Formula  Space group  Case  experiment  Theory  Remark  Result
AuCu3-type Bi₃La  -  -  -  PET-MAD-S 1.6 (machine-learned potential)  -  cell volume per atom 31.0 A^3/atom
Mn2IrCo  C2/m  -  -  PET-OMat-S (machine-learned potential)  not the ground state  bulk modulus K 124 GPa
MoNi  Pm-3m  -  -  DFT-r2SCAN  -  electronic density of states near the Fermi level (within about 0.2 eV) 1.426 states/eV per atom; ⟨vF⟩ 3.453 10⁵ m/s
hcp Zn  P63/mmc  -  -  DFT (LDA)  -  electronic density of states near the Fermi level (within about 0.2 eV) 0.177 states/eV per atom; ⟨vF⟩ 14.66 10⁵ m/s
ordered Cs₀.₆Rb₀.₄Br₀.₄I₀.₆  I4/mmm  -  -  PET-OMAD-S (machine-learned potential)  -  enthalpy of formation -1.72 eV per atom
ordered Ge₀.₅Si₀.₅O₂  P-6m2  constrained to the HfSiO₄ lattice  -  DFT-PBEsol  doubtful  hole effective mass (harmonic mean over directions) 2.001 m_e
FeCoNi  P2/m  +1.6% uniaxial strain along [001]  -  revTPSS  -  electronic density of states near the Fermi level (within about 0.2 eV) 0.760 states/eV per atom; spin polarization near EF -61.36 %; maximum atom-resolved spin moment 2.721 Bohr magnetons
Sn₃Sb₂  Pn-3m  -  -  PET-OMat-S (machine-learned potential)  -  cell volume per atom 36.3 A^3/atom
ordered AlAs₀.₂₅P₀.₂₅Sb₀.₅  Pm  P = 1.5 GPa  -  PBE+D3(BJ)  -  calculated minimum vertical band gap 0.738 eV
Al₂Te₃  P-3m1  -  -  DFT (LDA)  -  cell volume per atom 26.2 A^3/atom
GeSi₅C₆  P3m1  constrained to the SnSi₅C₆ lattice  -  DFT-r2SCAN  -  calculated minimum vertical band gap 3.511 eV
AlNbTiC  P-6m2  33% unlike-species pairs, P-6m2 ordering  -  DFT-PBEsol  -  cell volume per atom 13.9 A^3/atom
cubic perovskite KNiF3  Pm-3m  +3% biaxial strain in the (001) plane, other dimensions held  -  DFT-r2SCAN  -  magnetization M 0.00 μB/atom
NbP  I4₁md  -  -  DFT-PBEsol  -  cell volume per atom 15.5 A^3/atom
Fe3CoPd4Ni4  Pmm2  +0.8% biaxial strain in the (001) plane  -  MACE-MPA-0 (machine-learned potential)  -  strain energy 1.226 meV atom⁻¹; mean in-plane stress σ∥ (positive = tensile) 1.867 GPa
ordered CdSe₀.₇₅S₀.₂₅  Pm-3m  +2% biaxial strain in (001), no Poisson relaxation  -  DFT-PBEsol  doubtful  electronic density of states near the Fermi level (within about 0.2 eV) 0.160 states/eV per atom
ordered Hf₀.₅Zr₀.₅N  P4/mmm  +3% biaxial strain in (001), no Poisson relaxation  -  SevenNet-l3i5 (machine-learned potential)  -  minimum optical phonon frequency ω_min at the Γ point (imaginary modes negative) 126.5 cm^-1
Heusler Ru₂AlTi  Fm-3m  -  -  DFT-PBEsol  -  c44 102.3 GPa; Poisson's ratio νH in the Hill approximation 0.308; longitudinal acoustic velocity (polycrystalline average) 6.569 km/s; isotropic aggregate VS 3.460 km/s; Debye temperature from elastic constants 481.8 K
ordered W₀.₇₅Mo₀.₂₅Se₂  P-6m2  P = 4 GPa  -  HSE06@PBE  -  calculated minimum vertical band gap 2.032 eV
smithsonite (ZnCO3)  R-3c  -  -  optB88-vdW  -  calculated band gap 3.76 eV
Fe  Fm-3m  -  Fe (α (bcc), Im-3m): bulk modulus = 167 GPa (300 K)  DFT-PBE  doubtful  bulk modulus K 284 GPa
Ga2B2N3P  Pmm2  at 2 GPa  -  PBE0  -  calculated band gap 3.27 eV
Ge3Sn3Si2  Cm  -  -  SCAN  -  DOS(EF) 0.025 states/eV per atom
PbZrCO  P3m1  -  -  rev-vdW-DF2  -  ρ_calc 7.147 g/cm3; mean distance to the closest neighbouring atom 2.182 Å; a-axis lattice constant 3.752 Å; lattice constant c 6.220 Å; average of the 4 shortest interatomic distances from the Zr site 2.181 Å